Calculated properties

Crystal, Symmetry, Case, Theory, Remark, Result
CdGa2SnO6, P-3m1, (0001) plane strained biaxially by -1%, CHGNet 0.3.0+D3(BJ) (machine-learned potential), -, E(ε) − E(0) 1.587 meV/atom; average of the two in-plane principal stresses (tension taken as positive) -2.076 GPa
Na2Te (disodium telluride), Fm-3m, "+2.4% strain along [111], no Poisson relaxation", PBE+D3(BJ), doubtful: the cell isn't fully relaxed, E(ε) − E(0) 2.414 meV/atom; σ_uniaxial (tensile > 0) 0.972 GPa
Ba2ZrSnO6, P4/mmm, (001) plane strained biaxially by +2.4%, MACE-MPA-0 (machine-learned potential), -, E(ε) − E(0) 14.30 meV/atom; average of the two in-plane principal stresses (tension taken as positive) 6.008 GPa
Ga4Al4As7Sb, Pm, uniaxial strain ε = -3% along [001], GFN1-xTB (tight binding), -, E(ε) − E(0) 5.191 meV/atom; σ_uniaxial (tensile > 0) -2.471 GPa
Ni6TlAlN2, P4/mmm, (001) plane strained biaxially by +1.5%, MACE-MPA-0 (machine-learned potential), -, E(ε) − E(0) 3.792 meV/atom; average of the two in-plane principal stresses (tension taken as positive) 3.490 GPa
CoCuAl3, P3m1, "+2% (11-20) biaxial strain, out-of-plane dimension fixed", EAM (force field), -, E(ε) − E(0) 6.642 meV/atom; average of the two in-plane principal stresses (tension taken as positive) 3.133 GPa
CsSnBr2I, Amm2, uniaxial strain ε = -2% along [001], PET-MAD-S 1.6 (machine-learned potential), -, E(ε) − E(0) 1.275 meV/atom; σ_uniaxial (tensile > 0) -0.490 GPa
Ge2SiN4, Pm, uniaxial strain ε = -1% along [010], PET-OMAD-S+D3(BJ) (machine-learned potential), -, E(ε) − E(0) 1.421 meV/atom; σ_uniaxial (tensile > 0) -3.953 GPa
PtNi3Si4, Pm, "+1% (001) biaxial strain, out-of-plane dimension fixed", MACE-MPA-0 (machine-learned potential), -, E(ε) − E(0) 2.972 meV/atom; average of the two in-plane principal stresses (tension taken as positive) 3.578 GPa
Ag2Cu3Al5, C2/m, shear strain of +4.5% between the [001] and [010] directions, PET-OMAD-S (machine-learned potential), -, E(ε) − E(0) 4.978 meV/atom; shearing stress (τ) 2.349 GPa
SiGe, P3m1, (0001) plane strained biaxially by +1.2%, DFT (LDA), -, E(ε) − E(0) 3.455 meV/atom; average of the two in-plane principal stresses (tension taken as positive) 2.321 GPa
Pt3Fe, Cmmm, (001) plane strained biaxially by +3%, MEAM (force field), -, E(ε) − E(0) 25.23 meV/atom; average of the two in-plane principal stresses (tension taken as positive) 9.230 GPa
Mg2SnGeO6, R3, +2% biaxial strain in the (11-20) plane, MACE-MPA-0 (machine-learned potential), -, E(ε) − E(0) 8.224 meV/atom; average of the two in-plane principal stresses (tension taken as positive) 5.956 GPa
β′-AgZn, Pm-3m, (001) plane strained biaxially by -1%, PET-OMAD-S (machine-learned potential), -, E(ε) − E(0) 0.188 meV/atom; average of the two in-plane principal stresses (tension taken as positive) -0.181 GPa
TaNb4N5, P-6m2, "+2% strain along [11-20], no Poisson relaxation", PET-OMat-S (machine-learned potential), -, E(ε) − E(0) 7.783 meV/atom; σ_uniaxial (tensile > 0) 10.95 GPa
Mg2InAl3O8, Cm, (100) plane strained biaxially by -1.6%, PET-OMAD-S+D3(BJ) (machine-learned potential), -, E(ε) − E(0) 5.836 meV/atom; average of the two in-plane principal stresses (tension taken as positive) -5.888 GPa
SnGeSe2, -, "2D sheet, uniaxial ΔL/L_0 = +3.2% along the in-plane direction orthogonal to a shortest lattice vector", DFT (PBEsol), -, "E(ε) − E(0) 2.271 meV/atom; σ_2D (uniaxial, tensile positive) 0.543 N/m"
Ga2TeSe, -, "2D sheet, -0.5% in-plane biaxial strain", DFT (r2SCAN), -, E(ε) − E(0) 0.624 meV/atom; mean normal membrane stress (tension positive) -0.451 N/m
GeSi4, R3m, +2% biaxial strain in the (10-10) plane, PET-OMAD-S (machine-learned potential), -, E(ε) − E(0) 8.586 meV/atom; average of the two in-plane principal stresses (tension taken as positive) 3.271 GPa
NaLiAsPN4, I-4, "+1.5% strain along [001], no Poisson relaxation", DFT (PBEsol), -, E(ε) − E(0) 0.834 meV/atom; σ_uniaxial (tensile > 0) 1.912 GPa
2H-CuAlO2, P63/mmc, -3% uniaxial strain along [0001], DFT (PBEsol), -, E(ε) − E(0) 16.00 meV/atom
anti-Ruddlesden-Popper Ca4Sb2O, I4/mmm, (001) plane strained biaxially by -0.8%, CHGNet 0.3.0 (machine-learned potential), -, E(ε) − E(0) 0.623 meV/atom; average of the two in-plane principal stresses (tension taken as positive) -0.505 GPa
HgZn3Se2Te2, Pmm2, -0.5% biaxial strain in the (001) plane, Stillinger-Weber (force field), -, E(ε) − E(0) 0.344 meV/atom; average of the two in-plane principal stresses (tension taken as positive) -0.409 GPa
Fe2Co3Pt3, P-4m2, -0.8% biaxial strain in the (001) plane, EAM (force field), -, E(ε) − E(0) 0.683 meV/atom; average of the two in-plane principal stresses (tension taken as positive) -1.133 GPa